Computed values

Within r²SCAN+rVV10, AgF₆LiRa₂ in Fm3̄m is found to have a net magnetization of 0.00 μ_B/atom. CaSiBr in P-3m1 was studied in GGA-PBE, where its formation energy equals -1.17 eV/atom. Within r²SCAN, AlLiNi₂ in Fm3̄m is found to have a site magnetic moment (max.) of 0.19 μ_B, a magnetic polarization J of 0.08 T, a spin polarization ratio at the Fermi energy (absolute value) of 40 % and an energy of the lowest non-ferromagnetic order relative to the ferromagnetic state of 5 meV per magnetic atom. Within r²SCAN+rVV10, YAl2AsSe6 in Pc is found to have a formation energy of -1.04 eV/atom. Within HSE, Be₂GeO₄ in P2₁/c is found to have a net magnetization of 0.00 μ_B/atom. Within r²SCAN+rVV10, F₂O₃PoZn₂ in P1̄ is found to have a mass density of 6.63 g cm⁻³ and an E_coh per atom of 3.80 eV/atom. PbSnSeS in P4mm was studied in HSE06 with spin-orbit coupling, where its theoretical E_gap equals 0.00 eV. Within HSE, BGaLi₂O₄ in I4̄ is found to have a theoretical E_gap of 6.58 eV. Within r²SCAN+rVV10, ordered Ba₅Te₄I₄.₅Cl₁.₅ in P4 is found to have a formation energy of -1.93 eV/atom. Within r²SCAN+rVV10, ClK₃S₃ in Ama2 is found to have a mean atomic volume of 29.4 Å3/atom. hexagonal close-packed Tc was studied in r²SCAN+rVV10, where its mass density equals 11.51 g cm⁻³, its E_coh per atom equals 6.62 eV/atom and its total density of states (TDOS) at E_F equals 0.892 per eV per atom. In experiments on it, the density is 11.5 g/cm³ (at STP) and the cohesive energy is 648 kJ/mol (standard atomization enthalpy). Within Boltzmann equation in r²SCAN, LiCaAs in Pnma (temperature: 300) is found to have a κ_l,avg (300 K, phonon BTE, r2SCAN) of 5.36 W/mK and a relative coherence contribution to the lattice thermal conductivity at 300 K (BTE, r2SCAN) of 3 %.